Compound  Space group  Case  Theory  Remark  Result
amorphous InGaZnO4 of low density (5.24 g/cm³)  -  In atom (neighbours O at 2.06, 2.13, 2.20, 2.26, 2.30 and 2.32 Å; nearest metal Ga at 3.06 Å), defect-free, quenched sample 3  HSE06 ΔSCF on r2SCAN geometries  not checked against measurements; a learned potential made the glass  ΔE_B(In 3d) with respect to the pristine-film In average -0.54 eV
bixbyite indium(III) oxide  Ia-3, No. 206  N_O–Zr_In pair, charge 0, on the In site with 6 O at 2.13 to 2.23 Å, atom: In with 1 N at 2.13 Å and 5 O at 2.16 to 2.26 Å, 2.1 Å from the defect  r2SCAN ΔSCF  such values missed their lab check, which had only other elements  In 3d XPS chemical shift vs. the equivalent site in the defect-free crystal -0.29 eV; ΔE_B(In 3d) relative to the perfect-crystal In site average -0.28 eV; In 3d initial-state CLS vs. the equivalent site in defect-free bulk -0.18 eV; final-state relaxation contribution to the In 3d BE shift from the perfect-lattice value at the same site -0.11 eV